DFT results

[HSE06] Ba2Al3GaTe8 (space group P-42m, tetragonal): Γ-point frequency of the computational cell's topmost phonon branch = 362.2 cm^-1, ΔE_mix vs. P4/nbm BaAl2Te4 and P4/nbm BaGa2Te4 = 0.358 meV per atom